[r2SCAN+rVV10] rutile NiF2 in P42/mnm: largest single-site spin moment (m_max) = 1.700 Bohr magnetons [observed: ordered moment 2 μB (rutile, for Ni)]
[DFT (r2SCAN)] KGdO2(11-20) surface in R-3m, 7.0 Å slab: largest single-site spin moment (m_max) = 6.752 Bohr magnetons
[hybrid DFT (HSE06)] In4Sb3As in P-43m, neutral As-on-In antisite defect, periodic cell with 32 atoms: largest single-site spin moment (m_max) = 0.000 Bohr magnetons
[revPBE] Cs2MnHF5 in I4mm: largest single-site spin moment (m_max) = 2.798 Bohr magnetons